{"compound": "(2×1)-reconstructed Si(100) surface with each dimer capped by one OH and one H and all OH on the same side of the row", "system": "band of the umbrella of CH3 bonded to Si (3 modes per cell) at the reacting site after the step O-H* + SiMe3(NMe2) → O-SiMe3* + HNMe2, 1.2 nm² supercell", "method": "GGA-PBEsol", "remark": "not checked against measurements; the product may have lower forms; rough, from few k-points", "I_IR per cell (in-plane, x + y) [km/mol]": 110}
{"compound": "OH-terminated α-cristobalite SiO2(101) with 4.9 single Si-OH groups per nm²", "system": "band of the bend of OH bonded to Si (mixed with the motion of the slab's own bonds; Si-O stretch of OH bonded to Si; 2 modes per cell) at the reacting site before the step O-H* + SiH2I2 → O-SiH2I* + HI, 1.6 nm² supercell", "method": "r²SCAN+rVV10", "remark": "not checked against measurements", "absolute IR intensity A per cell (E-field perpendicular to the surface) [km/mol]": 2.3}